WB4 in P63/mmc / HSE / density of states within about 0.4 eV of the Fermi energy 0.083 states/eV per atom
MgWPt2 in P4/mmm, neutral Mg vacancy, 32-atom cell / HSE / density of states within about 0.4 eV of the Fermi energy 0.378 states/eV per atom
Co3Zn in P-6m2 / r²SCAN+rVV10 / density of states within about 0.4 eV of the Fermi energy 0.729 states/eV per atom / near-EF spin polarization -60.92 % / highest spin magnetic moment among all atomic sites 1.926 μ_B
KLiHgF6 in P312 / r²SCAN+SOC (remark: doubtful: the average over energy may be far from the value at the Fermi level itself, and can even change the other way) / density of states within about 0.4 eV of the Fermi energy 0.611 states/eV per atom
O4 W1 Y1 in C2/c / r²SCAN / density of states within about 0.4 eV of the Fermi energy 0.431 states/eV per atom
Al3 Ca2 Mg1 Pt4 in P-4m2, substitutional cadmium on the magnesium site, site fraction 1/4 / GGA-PBEsol / density of states within about 0.4 eV of the Fermi energy 0.420 states/eV per atom
Al1 Ge3 Sr2 Zn4 in P-4m2, neutral missing strontium atom, 30-atom simulation cell / BEEF-vdW / density of states within about 0.4 eV of the Fermi energy 0.274 states/eV per atom
Au1 Pd1 S4 V2 in P-3m1 / GGA-PBEsol / density of states within about 0.4 eV of the Fermi energy 0.390 states/eV per atom
C2 Hf3 N3 Zr2 in C2/m, substitutional tin on the zirconium site, site fraction 1/6 / r²SCAN+SOC / density of states within about 0.4 eV of the Fermi energy 0.230 states/eV per atom
As1 B2 Nb5 in Fmmm, neutral missing niobium atom (14-fold site), 32-atom simulation cell / HSE03 / density of states within about 0.4 eV of the Fermi energy 0.349 states/eV per atom
Al1 Hf1 Rh4 Zn2 in P4/mmm, substitutional platinum on the rhodium site, site fraction 1/16 / HSE / density of states within about 0.4 eV of the Fermi energy 0.155 states/eV per atom
NbTa7Mo in Imm2 / BEEF-vdW / density of states within about 0.4 eV of the Fermi energy 1.250 states/eV per atom / ΔE_mix vs. I4/mmm NbMo₈ and I4/mmm NbTa₈ -38.36 meV per atom
Co1 Ta2 in I4/mcm, substitutional gold on the cobalt site, site fraction 1/8 / HSE / density of states within about 0.4 eV of the Fermi energy 0.631 states/eV per atom
Au2 Ca1 In1 in P6₃/mmc, substitutional tin on the indium site, site fraction 1/8 / HSE / density of states within about 0.4 eV of the Fermi energy 0.317 states/eV per atom
AlB2-type zirconium boride in P6/mmm / SOGGA / density of states within about 0.4 eV of the Fermi energy 0.093 states/eV per atom
Co1 Ni2 Sn4 in R-3m, substitutional aluminum on the nickel site, Al doping level: 12.5% / revTPSS / density of states within about 0.4 eV of the Fermi energy 0.528 states/eV per atom
Cu1 Rh1 Si2 Zr1 in I-4m2, neutral missing copper atom, 25-atom simulation cell / HSE / density of states within about 0.4 eV of the Fermi energy 0.375 states/eV per atom
Ag1 Pt5 Zn4 in P4/mmm / r²SCAN+SOC / density of states within about 0.4 eV of the Fermi energy 0.261 states/eV per atom
Mo3 Nb1 S4 Se4 in Pmm2, substitutional chlorine on the sulfur site (next to 3 Mo), site fraction 1/16 / GFN1-xTB (tight binding) / density of states within about 0.4 eV of the Fermi energy 0.536 states/eV per atom
Co2 Ga3 Sc1 in Cmcm / r²SCAN / density of states within about 0.4 eV of the Fermi energy 0.521 states/eV per atom / shear modulus (VRH average) 55.86 GPa / Young's modulus E in the Hill approximation 146.6 GPa / polycrystalline Poisson's ratio ν (Hill average) 0.312 / polycrystalline longitudinal elastic wave velocity vl 5.370 km/s / S-wave velocity of the polycrystalline material 2.808 km/s
Ag2 Al3 Ca3 Mg1 Tl6 in F222 / r²SCAN / density of states within about 0.4 eV of the Fermi energy 0.301 states/eV per atom
As2 Ga4 N1 P1 in Pmm2, substitutional antimony on the nitrogen site, site fraction 1/4 / LDA (remark: doubtful: the average over energy may be far from the value at the Fermi level itself, and can even change the other way) / density of states within about 0.4 eV of the Fermi energy 0.056 states/eV per atom
Ag3 Sb1 Te4 in C2/m, neutral silver antisite on the tellurium site (next to 4 Ag and 2 Sb), 24-atom simulation cell / OFR2 / density of states within about 0.4 eV of the Fermi energy 0.412 states/eV per atom
Ba4 O10 Ru3 in Cmce, substitutional bismuth on the ruthenium site (site 1 of 2), site fraction 1/6 / WC / density of states within about 0.4 eV of the Fermi energy 0.421 states/eV per atom / near-EF spin polarization -21.17 % / total spin moment per cell 7.919 μ_B / highest spin magnetic moment among all atomic sites 1.448 μ_B